Simulation summary

formula, symmetry, method, result
KCr5Te8, C2/m, r²SCAN+rVV10, mean Bader basin volume (K) 24.4 Å³; mean Bader basin volume (Cr) 12.2 Å³; mean Bader basin volume (Te) 36.4 Å³
CsGeAsTe₃, #11, r²SCAN+rVV10, mean Bader basin volume (Cs) 38.8 Å³; mean Bader basin volume (Ge) 21.7 Å³; mean Bader basin volume (As) 19.6 Å³; mean Bader basin volume (Te) 41.7 Å³
ZnPd₄Mn₃, #139, r2SCAN meta-GGA, mean Bader basin volume (Mn) 11.3 Å³; mean Bader basin volume (Pd) 17.7 Å³; mean Bader basin volume (Zn) 11.8 Å³
Al₁₄GaZn, #38, r2SCAN meta-GGA, mean Bader basin volume (Zn) 17.0 Å³; mean Bader basin volume (Ga) 19.7 Å³; mean Bader basin volume (Al) 15.6 Å³